DFT results

HfFeNiSi2 (I-4m2, No. 119), uniaxially strained by -2.4% along [001] by HSE06 => density of electronic states g(E) within roughly 0.2 eV on either side of the Fermi level 0.293 states/eV per atom, ΔE vs. the undeformed cell 6.839 meV per atom, σ (uniaxial, tension positive) -7.211 GPa
Hg2SnSiP4 (I-4, No. 82) by PET-OMat-S (machine-learned potential) => Voigt–Reuss–Hill shear modulus 31.36 GPa, Young's modulus E in the Hill approximation 80.53 GPa, elastic stiffness coefficient c11 91.15 GPa, elastic stiffness coefficient c12 45.58 GPa, elastic stiffness coefficient c13 49.92 GPa, elastic stiffness coefficient c33 85.59 GPa
gamma-InSe by r2SCAN+D4 => volume per atom 30 Å3/atom
SrMg5P4 (P-3m1, No. 164) by r2SCAN => static k value 17
In2HgTe2 (P21/m, No. 11) by HSE06 => volume per atom 31 Å3/atom
Pb3Sn2SeTe4 (I4mm, No. 107) by HSE06 => volume per atom 33 Å3/atom
Al5Sb3As2 (Cm), +1.5% biaxial strain in the (001) plane by r2SCAN => minimum optical phonon frequency ω_min at the Γ point (imaginary modes negative) 65.93 cm^-1
RbFeTe2 (C2/c, No. 15) by r2SCAN => formation enthalpy -0.7 eV atom⁻¹